Computed values

We ran RPBE ΔSCF on r2SCAN+rVV10 geometries on a C atom (in C6H20N3Sn, which has no bond to the surface; bonded to 3 H and N; one of 6 alike) of reacted Sn(NMe2)4 (split into C6H20N3Sn (with H2 from the slab, with no bond to the surface) and C2H7N (with H from the slab, with no bond to the surface)) on TiN(111) covered by 2/3 ML O + 1/3 ML OH, both on the N sites that continue the bulk lattice (coverage 1.08 per nm²) (remark: its lab check passed, but had no case like this; an idealized termination; other products may be lower; the hole is probably overscreened in this small cell) and found that its C 1s XPS peak position on a Fermi-referenced binding-energy scale calibrated with one measured line is 286.55 eV.

When Ti on Al's site at the intrinsic stacking fault on (111) in Al (space group Fm-3m, no. 225) (relative to its site in the bulk) is calculated with RPBE on rescaled r2SCAN geometries (VASP) (remark: not checked against measurements; the reference site may not be converged), the site energy at 1.2 Å from the fault center (hexagonal stacking) is -0.049 eV and the site energy ΔE in a cubic (ABC) stacking environment, 3.5 Å from the central plane of the planar defect is -0.005 eV.